DFT results

amorphous indium zinc oxide with an atomic In:Zn ratio of 1:2, O atom (bonded to 2 In and 2 Zn; 3.62 Å from the defect) at an O vacancy holding one H (charge -1; as H on metal; the missing O was bonded to 3 In and 2 Zn; nearest metals In at 1.8 Å, Zn at 2.1 Å, In at 2.3 Å, In at 2.8 Å and Zn at 2.9 Å)
functional: LAK on r2SCAN geometries
remark: such values missed their lab check; a learned potential made the glass; it may ionize in a larger cell; metals trap two of the electrons, and in HSE06 such forms are almost never as stable as charge +1
¹⁷O quadrupole coupling C_Q (eQV_zz/h): 1.25 MHz